We ran r²SCAN+rVV10, from the optical spectrum on ZrCu4In [F-43m] and found that its plasma energy of the free electrons is 3.82 eV.

When ScFe4Si2 [Pnnm] is calculated with r²SCAN, the net moment is 0.00 μB/atom.